First-principles data

crystal & functional & initial-state Si-N bond length for the ligand that is lost [angstrom] & total Wiberg-Mayer bond index to the leaving ligand & relaxed force constant of the bond that breaks [N/m] & Bader charge of the leaving ligand in the reactant [e] & electronic dissociation energy to frozen fragments [kJ/mol] \\
\hline
the gas-phase reaction SiMe3(NCO) → SiMe3 + NCO & PBE0-D3(BJ) & 1.729 & 0.77 & 343 & -0.86 & 523 \\